Calculated properties

Crystal & Theory & Remark & Log10 of the desorption rate constant in s⁻¹ (200 °C) & Log10 of the desorption rate constant in s⁻¹ (300 °C) & Log10 of the desorption rate constant in s⁻¹ (400 °C) \\
\hline
IrF$_{4}$ adsorbed at the (011) face of IrSi with Si termination (axis convention b < a < c) & detailed balance with unit sticking on RPBE//rev-vdW-DF2 & the same calculation in rev-vdW-DF2 missed its lab check on binding energies; some starts fell apart, so it may be short-lived & -15.9 & -10.2 & -6.1 \\